formula; space group; case; method; remark; result
cleavage of hydrogen from surface-bound CHC, with C2 and H both staying adsorbed, on NbSi2(10-12) terminated by silicon; -; -; r2SCAN+rVV10//rev-vdW-DF2; not checked against measurements; reaction energy (each species adsorbed separately) 0.72 eV
clean (110) surface of tungsten; -; "reaction HfCp(NMe2)3 → Hf(C5H5)(NMe2)2* + NMe2* (HfCp(NMe2)3 = (cyclopentadienyl)tris(dimethylamido)hafnium) at a full inhibitor layer of benzaldehyde (bound by benzaldehyde → C7H5O* + ½ H2; 2.0 per nm²), 1.48 nm² cell"; r2SCAN+rVV10; "not checked against measurements; from a constrained structure, not a true saddle; the inhibitors move aside, over an unknown barrier"; "transition-state energy (relative to the separated reactants) 2.35 eV; activation barrier (from the adsorbed state) 3.35 eV; shift of the transition-state energy by the inhibitor (inhibited less uninhibited surface, each at its best site) 5.32 eV"
ordered Hf0.5Zr0.5O2; Pc; Al_Hf–N_O, an ordered alloy, in its lowest form at each charge; r²SCAN; not checked against measurements; "relaxation volume (charge +1, Fermi level at the valence band top) 1.9 Å³; relaxation volume (charge +1, Fermi level at the conduction band bottom) 4.0 Å³"
underdense amorphous InGaZnO4 of density 5.24 g/cm³; -; "O atom (bonded to 2 In and 2 Zn; 3.52 Å from the defect) at an O vacancy (charge +2; the missing O was bonded to 1 In, 2 Ga and 1 Zn; nearest metals Ga at 1.9 Å, Ga at 2.0 Å, Zn at 2.1 Å, In at 2.5 Å and Zn at 3.7 Å)"; r²SCAN; "such values missed their lab check; a learned potential made the glass; includes a lasting rearrangement of the glass"; "quadrupole coupling C_Q of ¹⁷O -4.10 MHz; field-gradient asymmetry η 0.68"